[N12] trigonal zirconium tungstate [P-3m1]: calculated smallest direct gap = 3.610 eV; vs experiment: ZrW2O8 (P213): band gap = 4.0 eV (powder)
[MS1] CrCo6Sn [P4/mmm] (remark: doubtful): energy of formation = 0.0 eV/atom
[PBEsol] tetragonal RuFe2ZnC (ruthenium iron zinc carbide) [P4/mmm], under uniaxial strain of +1.2% in the [001] direction: density of states within about 0.2 eV of the Fermi level = 0.675 states/eV per atom, spin polarisation near the Fermi level = -47.08 %, largest spin moment on one atom = 1.876 μB, magnetocrystalline anisotropy (positive for an easy axis) = 0.255 meV/atom, magnetocrystalline anisotropy per volume (positive for an easy axis) = 3.608 MJ/m³, orbital moment of the most magnetic element = 0.061 μB
[TM] orthorhombic La8Ga6AlTl intermetallic [Fmm2]: density of states within about 0.4 eV of the Fermi level = 1.111 states/eV per atom
[N12] MgNbFeAl [F-43m], on the lattice of MgNbRuAl: net moment = 0.0 μB/atom
[optB88-vdW] orthorhombic ordered YTi0.5Hf1.5Ir3 [Immm] (remark: doubtful: it includes the strain energy of another functional's geometry): energy of formation = -0.9 eV/atom
[BEEF-vdW] tetragonal AuIn3As2S2 [P-4m2]: energy of formation = -0.3 eV/atom
[rev-vdW-DF2] monoclinic ordered GaSe0.25S0.75 [Cm]: mean electron mass = 0.16 m_e